DFT results

We ran r²SCAN+rVV10 on antipolar o-Hf$_{0.5}$Zr$_{0.5}$O$_{2}$ (Pbca) with Ge substituted at 6.25% of the cation sites (epitaxially strained to the (001) plane of the polar phase at +3% biaxial strain, in its own lowest-energy orientation, single Hf$_{15}$Zr$_{15}$Ge$_{2}$O$_{64}$ SQS) and found that its ECN of Ge is 4.8, its mean bond distance of Ge to its bonded neighbours is 1.902 Å, its ECN of Hf is 6.7, its mean bond distance of Hf to its bonded neighbours is 2.154 Å, its ECN of Zr is 6.6 and its mean bond distance of Zr to its bonded neighbours is 2.166 Å.